{"formula": "the reaction H2* + O* → OH* + H* on Mo(321)", "xc": "optB88-vdW//rev-vdW-DF2", "remark": "the same calculation in rev-vdW-DF2 missed its lab check", "E_a relative to separately adsorbed reactants [eV]": 0.94}